Computed values

When Ca1 Pb1 Se4 Sr2 (P4/mmm, No. 123) is calculated with r2SCAN+rVV10, the average volume per atom is 29 Å^3/atom.
We ran DFT (r2SCAN) on S4 Sn1 Sr3 (Pm-3m, No. 221) and found that its bulk elastic modulus is 54 GPa.